DFT results

Pt2CoGa (space group I4/mmm) by r²SCAN => avg. Im ε<sub>inter</sub> for λ from 800 to 2500 nm 20
Ta<sub>2</sub>WGa<sub>2</sub> (space group P4/mbm, no. 127) by r²SCAN => avg. Im ε<sub>inter</sub> for λ from 800 to 2500 nm 46